{"formula": "AuSc6P2Se3", "sg": "C2/m", "xc": "r2SCAN", "mean Bader charge (Sc) [e]": 1.65, "mean Bader charge (Au) [e]": -1.79, "mean Bader charge (P) [e]": -1.91, "mean Bader charge (Se) [e]": -1.44}
{"formula": "C3H9N3O3", "sg": "P-1", "xc": "r2SCAN+rVV10", "mean Bader charge (C) [e]": 0.45, "mean Bader charge (H) [e]": 0.25, "mean Bader charge (O) [e]": -0.58, "mean Bader charge (N) [e]": -0.61}
{"formula": "PuLiH2Cl8", "sg": "P-1", "xc": "r2SCAN+rVV10", "mean Bader charge (Li) [e]": 0.91, "mean Bader charge (Pu) [e]": 2.28, "mean Bader charge (H) [e]": 0.35, "mean Bader charge (Cl) [e]": -0.49}
{"formula": "sodium hydrogen fluoride", "sg": "Pnnm", "xc": "r2SCAN", "mean Bader charge (Na) [e]": 0.91, "mean Bader charge (H) [e]": 0.73, "mean Bader charge (F) [e]": -0.82}
{"formula": "ZnCeSbO", "sg": "P4/nmm", "xc": "r2SCAN", "mean Bader charge (Ce) [e]": 1.97, "mean Bader charge (Zn) [e]": 0.35, "mean Bader charge (Sb) [e]": -0.98, "mean Bader charge (O) [e]": -1.35}
{"formula": "CaCl2·H2O", "sg": "Pnma", "xc": "r2SCAN+rVV10", "mean Bader charge (Ca) [e]": 1.63, "mean Bader charge (O) [e]": -1.27, "mean Bader charge (H) [e]": 0.62, "mean Bader charge (Cl) [e]": -0.80}
{"formula": "double perovskite MgLaNaTeO6", "xc": "r2SCAN", "mean Bader charge (Na) [e]": 0.90, "mean Bader charge (La) [e]": 2.18, "mean Bader charge (Mg) [e]": 1.78, "mean Bader charge (Te) [e]": 3.46, "mean Bader charge (O) [e]": -1.39}
{"formula": "Ba3In4Ge4", "sg": "Immm", "xc": "r2SCAN", "mean Bader charge (Ba) [e]": 1.21, "mean Bader charge (In) [e]": 0.00, "mean Bader charge (Ge) [e]": -0.91}
{"formula": "Ce2NaRb3S6", "sg": "C2/m", "xc": "r2SCAN+rVV10", "mean Bader charge (Rb) [e]": 0.80, "mean Bader charge (Na) [e]": 0.87, "mean Bader charge (Ce) [e]": 1.98, "mean Bader charge (S) [e]": -1.20}
{"formula": "BaMgAgAl", "sg": "R3m", "xc": "r2SCAN", "mean Bader charge (Ba) [e]": 1.19, "mean Bader charge (Mg) [e]": 1.39, "mean Bader charge (Ag) [e]": -1.70, "mean Bader charge (Al) [e]": -0.88}
{"formula": "Ga2Cu2ZrY", "sg": "P-6m2", "xc": "r2SCAN", "mean Bader charge (Y) [e]": 1.70, "mean Bader charge (Zr) [e]": 1.48, "mean Bader charge (Cu) [e]": -0.81, "mean Bader charge (Ga) [e]": -0.78}
{"formula": "Sn4ZnMo", "sg": "I4/mcm", "xc": "r2SCAN", "mean Bader charge (Mo) [e]": 0.04, "mean Bader charge (Zn) [e]": 0.08, "mean Bader charge (Sn) [e]": -0.03}
{"formula": "Ag5CdCl12", "sg": "P-1", "xc": "r2SCAN+rVV10", "mean Bader charge (Ag) [e]": 0.84, "mean Bader charge (Cd) [e]": 1.21, "mean Bader charge (Cl) [e]": -0.45}
{"formula": "sodium tetrachlorocobaltate(II)", "sg": "Pnma", "xc": "r2SCAN+U", "mean Bader charge (Na) [e]": 0.89, "mean Bader charge (Co) [e]": 1.23, "mean Bader charge (Cl) [e]": -0.75}
{"formula": "MoNpCdO6", "sg": "P42nm", "xc": "r2SCAN+U", "mean Bader charge (Cd) [e]": 1.40, "mean Bader charge (Np) [e]": 2.83, "mean Bader charge (Mo) [e]": 2.45, "mean Bader charge (O) [e]": -1.11}
{"formula": "WRb2I2Br4", "sg": "I4/mmm", "xc": "r2SCAN+U+rVV10", "mean Bader charge (Rb) [e]": 0.86, "mean Bader charge (W) [e]": 1.72, "mean Bader charge (I) [e]": -0.54, "mean Bader charge (Br) [e]": -0.59}